DFT (LDA) gives Cr7Ge (space group P4/mmm) (middle pair) (remark: doubtful: it includes the strain energy of another functional's geometry) a pair association energy (negative favors association) of 0.326 eV.
DFT-r2SCAN predicts that Cs2Fe2TeI7 (space group P1) (close pair) (remark: not the ground state; doubtful: it includes the strain energy of another functional's geometry) has a pair association energy (negative favors association) of -1.219 eV.
vdW-DF3-opt2 predicts that Mg7CuPb4 (space group Imm2) (close pair) (remark: doubtful: it includes the strain energy of another functional's geometry) has a pair association energy (negative favors association) of -0.113 eV.
DFT-r2SCAN predicts that Ca5H5BrCl9 (space group P1) (close pair) (remark: doubtful: it includes the strain energy of another functional's geometry) has a pair association energy (negative favors association) of -0.001 eV.
GFN1-xTB (tight binding) predicts that BeAl6P2As5 (space group C2) (middle pair) (remark: doubtful: it includes the strain energy of another functional's geometry) has a pair association energy (negative favors association) of -0.002 eV.
r2SCAN+SOC predicts that Ag4Cu2Al7In (space group Cm) (middle pair) (remark: doubtful: it includes the strain energy of another functional's geometry) has a pair association energy (negative favors association) of 0.065 eV.
HSE03 gives Ta7PbW8 (space group Amm2) (middle pair) (remark: doubtful: it includes the strain energy of another functional's geometry) a pair association energy (negative favors association) of -0.021 eV.
PBEsol+D3 predicts that InGa7AsP7 (space group Pmm2) (close pair) (remark: doubtful: it includes the strain energy of another functional's geometry) has a pair association energy (negative favors association) of 0.001 eV.